compound & case & theory & remark & reaction energy (each species adsorbed separately) [eV] \\
\hline
HCOOH* → HCOO* + H* on Ir(111) precovered with 2.9 CH$_{2}$CHCH$_{2}$/nm² & surface cell area 1.03 nm² & rev-vdW-DF2 & not checked against measurements & -0.76 \\